First-principles data

When the isolated neutral Ne–I diatomic system (μ < 0 if I is δ−, lowest-energy electronic solution found) is calculated with scalar-relativistic r²SCAN, the dipole moment at R = 0.5 Å is 0.48 D, the dipole moment at R = 0.6 Å is 2.01 D, the dipole moment at R = 0.7 Å is 1.36 D, the dipole moment at R = 0.8 Å is 0.45 D, the dipole moment at R = 0.9 Å is -0.31 D and the dipole moment at R = 1 Å is -1.14 D.